r2SCAN+rVV10 gives amorphous Ge₃₂Se₂₈Te₂₁S₁₉ (remark: a learned potential made the glass) a density of 4.236 g/cm³, a Young's modulus of 18.3 GPa, a mean coordination of 2.65, a mean bond length of 2.420 Å and a formation energy of -0.147 eV/atom.
r2SCAN+rVV10 predicts that amorphous 55.9Ta₂O₅–13.6Al₂O₃–20.3ZnO–10.2ZrO₂ (mol%) (remark: a learned potential made the glass) has a density of 6.866 g/cm³, a Young's modulus of 102 GPa, a mean coordination of the cations of 5.41, a mean bond length of 1.962 Å and a formation energy of -2.97 eV/atom.
r2SCAN+rVV10 predicts that amorphous 42.5In₂O₃–34.5Ga₂O₃–23SnO₂ (mol%) (remark: a learned potential made the glass) has a density of 6.359 g/cm³, a Young's modulus of 118 GPa, a mean coordination of the cations of 5.33, a mean bond length of 2.056 Å and a formation energy of -1.87 eV/atom.
a learned potential predicts that amorphous 81SiO₂–19Al₂O₃ (mol%) has a density of 2.340 g/cm³, a number density of 70.01 atoms/nm³ and a mean coordination of the cations of 4.045.
r2SCAN+rVV10 gives amorphous Sb₂₂As₁₉Se₅₉ (remark: a learned potential made the glass) a density of 4.866 g/cm³, a Young's modulus of 17.4 GPa, a mean coordination of 2.47, a mean bond length of 2.548 Å and a formation energy of -0.112 eV/atom.
r2SCAN+rVV10 predicts that amorphous Ge₂₇Sb₂₁S₃₉Se₁₃ (remark: a learned potential made the glass) has a density of 4.125 g/cm³, a Young's modulus of 24.1 GPa, a mean coordination of 2.75, a mean bond length of 2.438 Å and a formation energy of -0.163 eV/atom.
r2SCAN+rVV10 gives amorphous 62.1SiO₂–22.1B₂O₃–15.9Al₂O₃ (mol%) (remark: a learned potential made the glass) a density of 2.187 g/cm³, a Young's modulus of 54.9 GPa, a mean coordination of the cations of 3.71, a mean bond length of 1.588 Å and a formation energy of -2.85 eV/atom.
r2SCAN+rVV10 predicts that amorphous 71Al₂O₃–29P₂O₅ (mol%) (remark: a learned potential made the glass) has a density of 2.856 g/cm³, a Young's modulus of 113 GPa, a mean coordination of the cations of 4.38, a mean bond length of 1.727 Å and a formation energy of -2.96 eV/atom.